Calculated properties

hexagonal La2O3 [P-3m1], Al on La's site, charge -1, spin 1/2, about Cs symmetry, nucleus: La with 7 O at 2.35 to 2.70 Å, 8.62 Å from the atom with the most spin by HSE06 (remark: hardly checked against measurements for such a metal; the cell is far too small for this state; the orbital term is left out, and may be large; the isotropic part lacks core polarization) → principal ¹³⁹La hyperfine value (smallest in size) 13.1 MHz, principal ¹³⁹La hyperfine value (middle in size) 13.7 MHz, principal ¹³⁹La hyperfine value (largest in size) 14.0 MHz